Simulation summary

r²SCAN+U predicts that FeSbO$_{2}$F$_{2}$ (space group C2/c, #15) has a largest atomic moment of 4.03 μB, a magnetisation of 0.00 T and a lead of parallel spins over the best other order of -72 meV per magnetic atom.